formula & space group & system & theory & result \\
\hline
SrSn$_3$F$_{12}$ & C2 & - & HSE06 hybrid DFT & calculated energy gap 5.00 eV \\
BiTa$_7$V$_7$TcO$_{40}$ & Cm & - & r2SCANh & magnetic moment per atom 0.00 μB per atom \\
Cs$_4$ZrTiAs$_4$ & I$\bar{4}$ & - & r2SCAN meta-GGA & calculated density 4.45 g cm⁻³; cohesive energy E$_c$ 3.20 eV/atom \\
wurtzite MgS & P6$_3$mc & - & r2SCAN meta-GGA & modulus of rigidity (G) 21 GPa; elastic modulus (E) 56 GPa \\
Ti$_4$Ta$_2$PbC$_4$Sb$_3$ & P$\bar{3}$m1 & - & DFT (PBEsol) & magnetic moment per atom 0.00 μB per atom \\
CdZnTeSe & R3m & - & r2SCAN+rVV10 & V/N 28.2 A^3/atom \\
Ba$_3$MnTa$_2$O$_9$ & P$\bar{3}$m1 & (0001) face, slab: large & the study of adsorption in HSE06+D4 (starting from r2SCAN's structures) & ΔE$_{ads}$(CO) at the HSE06-D4 level -0.60 eV \\
CsNO$_3$ & Pnma & (001) face & r2SCAN+rVV10 & specific surface energy 0.24 J/m^2 \\